First-principles data

Formula & Space group & Functional & Result \\
\hline
C24H28N2 & #2 & r2SCAN+rVV10 & effective mass of holes in a direction inclined at 18° to [011] 1.6 mₑ; effective mass of holes at 16° to the b-axis 4.3 mₑ; hole effective mass at 8° from the normal to the bc plane 30 mₑ \\
Br6 Cl2 Fe1 Li6 & #139 & r2SCAN+U & effective mass of holes in the c direction 32 mₑ \\
Cl1 Cu1 S2 & #14 & r2SCAN+rVV10 & hole effective mass along [100] 0.94 mₑ; hole effective mass along b 1.3 mₑ; hole effective mass perpendicular to the ab plane 22 mₑ \\
C5H7BrO2Pd & #2 & r2SCAN+rVV10 & hole effective mass at 18° from the normal to the bc plane 1.3 mₑ; effective mass of holes at 16° to the b-axis 8.0 mₑ \\
Nb4Co5Sb5 & I-4 & r2SCAN & m* of holes parallel to the (001) plane 4.1 mₑ; effective mass of holes in the c direction 1.8 mₑ \\
Cu1 K1 S4 Sc2 & #63 & r2SCAN & hole effective mass along [100] 0.38 mₑ; effective mass of holes in the c direction 1.2 mₑ; hole effective mass along b 2.5 mₑ \\
CsRbAuCl & R3m & r2SCAN+rVV10 & m* of holes parallel to the (001) plane 2.3 mₑ \\
Ba2MnMoO6 & R-3m & r2SCAN+U & m* of holes parallel to the (001) plane 3.6 mₑ; effective mass of holes in the c direction 8.5 mₑ \\
Bi7 O18 Ta3 & #1 & r2SCAN & valence-band hole effective mass at an angle of 2° to a 2.6 mₑ; hole mass 32° off the (010) normal 32 mₑ \\
Al1 As1 Ga2 Te3 & #8 & r2SCAN+rVV10 & hole effective mass along b 0.21 mₑ; m_h* (6° from c*) 1.2 mₑ; valence-band hole effective mass at an angle of 6° to a 10 mₑ \\
C6H16N2O10Te2V2 & #2 & r2SCAN+rVV10 & effective mass of holes in a direction inclined at 4° to [110] 1.4 mₑ; effective mass of holes in a direction inclined at 10° to [1−10] 2.7 mₑ; m_h* (10° from c*) 15 mₑ \\
tetragonal perovskite KMnF3 & #140 & r2SCAN+U & m* of holes parallel to the (001) plane 10 mₑ; effective mass of holes in the c direction 19 mₑ \\
Ge1 La1 S3 & #14 & r2SCAN & hole effective mass at 12° from the normal to the bc plane 0.78 mₑ; m* of holes at 12° from the c-axis 1.4 mₑ; hole effective mass along b 2.0 mₑ \\
F2 O3 Te1 Ti1 & #11 & r2SCAN+rVV10 & valence-band hole effective mass at an angle of 3° to a 2.6 mₑ; hole effective mass along b 3.9 mₑ; m_h* (3° from c*) 13 mₑ \\
Rb2RuCl2F4 & C2/m & r2SCAN+rVV10 & m_h* (19° from c*) 5.4 mₑ; hole effective mass along b 11 mₑ; valence-band hole effective mass at an angle of 19° to a 30 mₑ \\
Ba2 Ge2 O8 Ti1 & #100 & r2SCAN & m* of holes parallel to the (001) plane 3.1 mₑ \\
Ge4 Li1 Na1 O9 & #29 & r2SCAN & hole effective mass along b 1.7 mₑ; effective mass of holes in the c direction 3.3 mₑ; hole effective mass along [100] 7.5 mₑ \\
Br6 Mg1 Tc1 & #162 & r2SCAN+rVV10 & m* of holes parallel to the (001) plane 3.2 mₑ; effective mass of holes in the c direction 2.5 mₑ \\
Na2CuF4 & P21/c & r2SCAN & valence-band hole effective mass at an angle of 3° to a 4.5 mₑ; hole effective mass along b 32 mₑ \\
K2ThBr2Cl4 & I4/mmm & r2SCAN+rVV10 & m* of holes parallel to the (001) plane 4.7 mₑ; effective mass of holes in the c direction 1.1 mₑ \\
Cs2AsS5 & P-1 & r2SCAN+rVV10 & effective mass of holes in a direction inclined at 24° to [01−1] 1.3 mₑ; effective mass of holes in a direction inclined at 7° to [011] 2.8 mₑ; hole effective mass along [100] 22 mₑ \\
B1 Cl2 H4 K1 Zn1 & #11 & r2SCAN & hole effective mass along b 1.7 mₑ \\
Tl2SeCl2F4 & I4/mmm & r2SCAN & m* of holes parallel to the (001) plane 5.4 mₑ; effective mass of holes in the c direction 0.89 mₑ \\
Cd2 Cs3 F9 Pb1 & #164 & r2SCAN & m* of holes parallel to the (001) plane 1.2 mₑ; effective mass of holes in the c direction 1.4 mₑ \\